Simulation summary

[r2SCAN] CaLaPt2 (No. 225): average Bader volume per Ca atom = 12.9 Å³, average Bader volume per La atom = 20.3 Å³, average Bader volume per Pt atom = 28.8 Å³
[r2SCAN+rVV10] ZrBi3 (No. 63): theoretical energy gap = 0.00 eV
[r2SCAN] Cs2NaHgF6 (No. 225): μ_0M_s = 0.065 T, spin polarization of the density of states at the Fermi level = -100 %
[r2SCAN] Ra2Cu(OH)6 (P21/c): m*_h,b = 5.1 m_e, hole effective mass at 4° from the c axis = 10 m_e, hole effective mass at 4° from the a* axis = 26 m_e
[r2SCAN] La3Ag2Ga9 (No. 71): reflectivity (450 nm) = 60 %, reflectivity (550 nm) = 61 %, reflectivity (633 nm) = 60 %, reflectivity (650 nm) = 60 %
[r2SCAN] trinickel diarsenide (Ni3As2) (No. 72): optical absorption per unit volume of a small spherical particle in water between 400 and 700 nm = 15 μm²/μm³, optical absorption per unit volume of a small spherical particle in water between 700 and 1350 nm = 4.0 μm²/μm³
[r2SCAN+rVV10] dimorphite (tetraarsenic trisulfide): ΔE(VB1–VB2) = 0.00 eV
[r2SCAN+rVV10] LaGaBi2 (No. 123): density of electronic states at ε_F = 0.56 per eV per atom
[r2SCAN] La4Ge5Si2 (No. 10): volume = 23.9 Å³/atom
[r2SCAN] CsKGeF6 (No. 149): ΔE_hull = 52 meV atom⁻¹, cohesive energy = 4.14 eV per atom, theoretical density = 3.13 g/cm^3
[r2SCAN] CaLaIr2Ga (No. 44): volume = 21.3 Å³/atom
[r2SCAN] Cu3Sn3S8 (No. 166): (ρλ)_max (worst transport axis) = 139 ×10⁻¹⁶ Ω m², degree of spin polarization of the current = -100 %
[r2SCAN] LuPtP (No. 187): ε″ (interband, 0.5 eV) = 17, ε″ (interband, 0.75 eV) = 23, ε″ (interband, 1 eV) = 13, ε″ (interband, 1.25 eV) = 4.3, ε″ (interband, 1.5 eV) = 10, ε″ (interband, 2 eV) = 14
[r2SCAN] LaRhIrAs2 (P4/nmm): average Bader charge of La = 1.61 e, average Bader charge of Rh = -0.40 e, average Bader charge of Ir = -0.82 e, average Bader charge of As = -0.20 e
[HSE06] Mg2CrF6 (No. 136): largest magnitude of the magnetisation integrated over one Cr-centred atomic sphere = 3.18 Bohr magnetons
[r2SCAN] SrRh2SnP (No. 129), recoil-free γ-ray resonance absorption by tin-119: δ_IS (Sn, rel. to CaSnO3 or SnO2) = 1.70 mm/s, quadrupolar splitting for Sn = 1.08 mm/s, principal component of the electric field gradient at the tin site = -13.1 ×10²¹ V/m², Sn quadrupolar asymmetry parameter η_Q = 0.00